Computed values

## Ba2MgNiIn6 [R-3m]
r2SCAN results
cell volume per atom: 29 Å³/atom

## RhInCa2O6 [P2_1/c, no. 14]
r2SCAN results
cell volume per atom: 12 Å³/atom

## TlSO3Cl [R-3m, no. 166]
r2SCAN results
cell volume per atom: 19 Å³/atom

## ZrSc3Sb4 [Cmmm, no. 65]
r²SCAN+rVV10 results
cell volume per atom: 25 Å³/atom

## SnCo3N [Fd-3m, no. 227]
r2SCAN results
cell volume per atom: 12 Å³/atom

## IrTiO4 [Cmmm, no. 65]
r2SCAN results
cell volume per atom: 11 Å³/atom

## K5Pu3O12 [P-62m]
r2SCAN results
cell volume per atom: 17 Å³/atom

## PdCl4 [C2/c]
r²SCAN+rVV10 results
cell volume per atom: 23 Å³/atom

## Cu10Te4S13 [Cm, no. 8]
r2SCAN results
cell volume per atom: 20 Å³/atom

## Zn3SbI3 [Pm, no. 6]
r²SCAN+rVV10 results
cell volume per atom: 33 Å³/atom

## Cs2ZrAs2O8 [P-3, no. 147]
r2SCAN results
cell volume per atom: 20 Å³/atom

## ScK2Cs3F9 [P-3m1, no. 164]
r2SCAN results
cell volume per atom: 21 Å³/atom